an isolated pair of neutral Si and In atoms (lowest electronic state found, head-on collision, by centre-of-mass energy) was studied in scalar-relativistic MP2 (remark: not checked against measurements), where its r_min at 1 eV equals 1.900 Å, its r_min at 3 eV equals 1.774 Å, its r_min at 10 eV equals 1.558 Å, its r_min at 30 eV equals 1.300 Å, its r_min at 100 eV equals 1.018 Å and its r_min at 300 eV equals 0.789 Å. An O atom (bonded to 2 Ga and 2 Zn; 3.16 Å from the defect) at an O vacancy holding one H (charge +1; as H on metal; the missing O was bonded to 1 Ga and 3 Zn; nearest metals Ga at 1.8 Å, Zn at 1.9 Å, Zn at 2.4 Å, Zn at 3.0 Å and Zn at 3.2 Å) in amorphous Ga-Zn oxide (Ga:Zn = 1:2) was studied in HSE06 on r2SCAN geometries (remark: such values missed their lab check; a learned potential made the glass), where its ¹⁷O quadrupole coupling C_Q (eQV_zz/h) equals -1.98 MHz. Within ωB97M-V//r2SCAN+rVV10 with a CCSD(T) cluster correction, the reaction SiH2(g) + H* → SiH3* (insertion in a surface bond) at a surface Si atom at a step's edge on stepped H-terminated 4H-SiC(000-1) surface with bilayer-high steps (2.62 nm² slab cell) (remark: not checked against measurements; a structure isn't fully relaxed) is found to have an adsorption energy prior to reaction, negative for binding of -0.92 eV and a ΔE_rxn from the separated reactants to the product of -2.38 eV. Within LAK ΔSCF on r2SCAN geometries, an In atom (with a share of the trapped electrons; neighbours O at 2.16, 2.17, 2.31 and 2.36 Å; nearest metal In at 3.04 Å; 2.89 Å from the defect) at interstitial H (charge -1; as a hydroxyl; nearest metals In at 2.3 Å, Zn at 2.3 Å, In at 2.4 Å, In at 2.5 Å and In at 2.9 Å) in amorphous In-Zn mixed oxide with a molar In-to-Zn ratio of 2:1 (remark: not checked against measurements; a learned potential made the glass; it may ionize in a larger cell; metals trap two of the electrons, and in HSE06 such forms are almost never as stable as charge +1; includes a lasting rearrangement of the glass; without the cell's charged background, about 0.2 eV higher per unit of positive charge) is found to have a ΔE_B(In 3d) with respect to the pristine-film In average of -0.70 eV. Within PBEsol on r2SCAN+rVV10 geometries, I41/amd TiO2 (anatase) as a freestanding (101) slab 4 cation layers thick ((2×1) cell, 1 H2O(ads)/39 Å² on each side) (remark: not checked against measurements; these methods wrongly put other TiO2 phases below rutile) is found to have a ΔE vs. bulk rutile (P42/mnm) + free H2O at 0 K of 7.2 meV per cation and a bulk transformation energy from rutile (P42/mnm) to the polymorph from which the slab was cut of -63.4 meV per cation. Ti substituting for Ru at the unstable stacking fault for 1/3[-12-10] slip on (10-10) in hexagonal elemental ruthenium (P6_3/mmc) was studied in r2SCAN (remark: not checked against measurements; the reference site may not be converged), where its E_seg at the site nearest the fault plane, negative for binding equals -0.466 eV. Within rev-vdW-DF2, the decomposition of surface-bound NHNH to surface-bound NHN and hydrogen adatom on Mo(321) (remark: this method missed its lab check) is found to have an activation energy (E_a) relative to the adsorbed reactant state of 1.04 eV and a saddle-point energy with respect to the gaseous reactant of -2.55 eV. Within rev-vdW-DF2, AlH on Cu(111) is found to have a Bader charge on the adsorbate (net) of 0.92 e, a work function change upon adsorption at one adsorbate per 0.9 nm² of -0.10 eV and a maximum harmonic vibrational wavenumber of the adsorbate of 1863 cm-1. Within transition-state theory on rev-vdW-DF2//r2SCAN+rVV10, the reaction O-H* + APTES → O-Si(OEt)2(C3H8N)* + EtOH (APTES = (3-aminopropyl)triethoxysilane) on a-Al2O3 (7.2 OH/nm²) (A = 1.11 nm², P = 10 Pa) (remark: this method missed its lab check on sticking probabilities; crowded by its periodic images; one patch of a glass that a learned potential made; the slab has a lower form) is found to have an activation energy for reaction out of the adsorbed state from the Arrhenius equation at 250 °C of 1.11 eV, a log10 of the rate constant from the adsorbed state in s⁻¹ at 250 °C of 1.2, a log10(k_rev/s⁻¹) at 250 °C of -3.0 and a lg of the reactive collision probability at the surface at 250 °C of -1.4. Within ωB97M-V//ωB97X-D3(BJ), the gas-phase EI fragmentation BrF5 + e⁻ → [BrF4]⁺ + F + 2e⁻ (remark: not checked against measurements) is found to have a thermochemical threshold at 0 K of 13.18 eV. tetragonal zirconium trialuminide (I4/mmm) (Strukturbericht D0_23) was studied in PBEsol + defect scattering theory (remark: not checked against measurements; this defect holds the excess only below a site fraction of about 2e-05 at 400 °C), where its residual resistivity per at.% excess Al in the dilute limit, with Zr vacancies as the compensating defect equals 59.7 μΩ-cm. an isolated N⁰–Ge⁰ atom pair (collision treated classically, repulsive wall only, lowest state found, as a function of relative translational energy) was studied in scalar-relativistic LDA (remark: not checked against measurements), where its elastic momentum-transfer cross section Q_m at 100 eV equals 2.27 Å², its elastic momentum-transfer cross section Q_m at 300 eV equals 1.28 Å², its elastic momentum-transfer cross section Q_m at 1000 eV equals 0.605 Å² and its elastic momentum-transfer cross section Q_m at 3000 eV equals 0.266 Å².